{"compound": "the gas-phase dissociation Ir(EtCp)(CO) → Ir(CO) + EtCp", "method": "ωB97M-V//ωB97X-D3(BJ)", "remark": "not checked against measurements; a ground state's spin is unsure", "bond dissociation energy at 0 K [eV]": 3.21}
{"compound": "gas-phase dissociative electron attachment e⁻ + AlMe2(NiPr2) → AlMe(NiPr2) + CH3⁻", "method": "PBE0-D3(BJ)//ωB97X-D3(BJ)", "remark": "not checked against measurements", "thermochemical threshold energy at 0 K [eV]": 3.47}
{"compound": "clean β-Ga2O3(010) surface", "system": "C atom (in C5HF6O2; bonded to 3 F and C; C-F 1.33 to 1.35 Å, C-C 1.56 Å) of reacted hexafluoroacetylacetone (enol) (split into C5HF6O2 (on Ga and O) and H (on O)), coverage 0.73 × 10¹⁴ cm⁻²", "method": "r2SCAN+rVV10", "remark": "the surface is metastable, as it has a lower form; other products may be lower", "height above the adsorbate-free surface's top heavy atom [Å]": 2.5}
{"compound": "rutile tin dioxide", "system": "titanium at the tin position (Ti_Sn), charge +1, spin 1/2, about C2v symmetry, nucleus: Sn with 6 O at 2.05 to 2.10 Å, 4.76 Å from the atom with the most spin", "method": "PBEsol on HSE06 geometries", "remark": "the isotropic part lacks core polarization", "isotropic ¹¹⁹Sn hyperfine coupling a [MHz]": 27.0, "axial ¹¹⁹Sn hyperfine coupling b (A∥ = a + 2b) [MHz]": 0.41}
{"compound": "gas-phase dissociative electron attachment e⁻ + WCl5(SMe) → WCl5 + SMe⁻", "method": "B2GP-PLYP-D3(BJ)//ωB97X-D3(BJ)", "remark": "not checked against measurements", "thermochemical threshold energy at 0 K [eV]": 0.04}
{"compound": "clean Cu(111) surface", "system": "reaction Ru(EtCp)2 → C14H17Ru* + H* (by C-H scission; Ru(EtCp)2 = bis(ethylcyclopentadienyl)ruthenium) at a full inhibitor layer of butylphosphonic acid (bound by BuPO3H2 → PC4H10O3* + ½ H2; 5.4 per nm²), less one molecule per cell,, 1.48 nm² supercell, gas pressure 10 Pa", "method": "transition-state theory on optB88-vdW//r2SCAN+rVV10", "remark": "not checked against measurements; an unconfirmed saddle; assumes that the H is carried off; the inhibitors move aside, over an unknown barrier; the reference layer relaxed to a lower form; with estimated vibrations", "log10 of the net rate per site in s⁻¹, ignoring competing reactions (150 °C)": -24.6, "log10 of the net rate per site in s⁻¹, ignoring competing reactions (250 °C)": -20.0, "log10 of the net rate per site in s⁻¹, ignoring competing reactions (350 °C)": -16.9}
{"compound": "Gd-substituted m-phase Hf0.5Zr0.5O2 (P21/c) with a Gd cation fraction of 6.25% and a compensating O-vacancy fraction of 1.56%", "system": "film constrained in plane to the (111) net of the polar phase, biaxially strained by +2%, own lowest-energy orientation, alloy modeled by one Hf15Zr15Gd2O63 SQS", "method": "DFT (LDA)", "remark": "not checked against measurements", "mean static permittivity (at fixed strain)": 19.3, "static permittivity normal to the film (at fixed strain, with its long axis at about 55° to the film's normal, its twofold axis at about 55° to the film's normal and the normal within its obtuse angle)": 19.7, "mean optical permittivity": 5.22, "lowest principal static permittivity (at fixed strain)": 16.5, "middle principal static permittivity (at fixed strain)": 20.4, "highest principal static permittivity (at fixed strain)": 20.9}
{"compound": "decomposition of adsorbed SiFI to adsorbed SiF and adsorbed I on the silicon-terminated (10-11) face of hexagonal MoSi2", "method": "optB88-vdW//rev-vdW-DF2", "remark": "the same calculation in rev-vdW-DF2 missed its lab check; the surface itself rearranges", "activation barrier from the adsorbed reactant [eV]": 0.38}
{"compound": "gas-phase dissociation GeMe2(iPr)⁻ → GeMe2 + iPr⁻", "method": "ωB97M-V//ωB97X-D3(BJ)", "remark": "not checked against measurements; a structure keeps a stray imaginary mode", "dissociation energy at 0 K [eV]": 3.32}
{"compound": "Cu segregant at the Ti-terminated Ru(0001)/TiN(111) coincidence interface", "system": "interfacial solute density of one atom per 1.01 nm², 16:13 surface cells in coincidence at 13.9°, TiN side strained by 0.3% and 0.3%", "method": "RPBE", "remark": "the same calculation in r2SCAN missed its lab check; an idealized interface, with no sites tried inside the TiN; the conductor would break within itself first", "Rice-Wang change in the work of separation per solute atom (negative if embrittling) (solute on the TiN fracture surface) [eV]": -0.41}
{"compound": "the transition state in the aqueous cleavage of the Si-Si bond of Si(SiH3)2(OH)-SiH3 (a cluster model of silicon) by water (helped by H3PO4)", "system": "3 further explicit waters, etchant at 1 mol/L, direct path with no adduct; at this point: Si-O forms, Si-Si breaks and 3 H transfers", "method": "B3LYP-D4/C-PCM", "Si-Si distance (bond to the leaving group) [Å]": 3.615, "magnitude of the imaginary frequency [cm-1]": 48, "Si-O distance (forming bond) [Å]": 1.702, "angle between the forming bond and the bond to the leaving group [degrees]": 161}
{"compound": "amorphous HfO2 with 6.7 OH per nm²", "system": "reaction [C2H5S]* + Hf(NMe2)4 → NMe2* + [C2H5S]Hf(NMe2)3 (Hf(NMe2)4 = tetrakis(dimethylamido)hafnium) at a full inhibitor layer of ethanethiol (bound by EtSH + OH* → C2H5S* + H2O; 3.3 per nm²), 1.19 nm² cell, gas at 10 Pa", "method": "transition-state theory on r2SCAN+rVV10", "remark": "not checked against measurements; from a constrained structure, not a true saddle; one patch of a glass that a learned potential made; the products lie above the transition state; with estimated vibrations", "Arrhenius activation energy of the reaction from the adsorbed state (250 °C) [eV]": 0.74, "log10 of the prefactor of the reaction from the adsorbed state in s⁻¹ (250 °C)": 13.1, "log10 of the rate constant of the reaction from the adsorbed state in s⁻¹ (250 °C)": 6.0, "log10 of the reaction probability per collision (250 °C)": -12.3}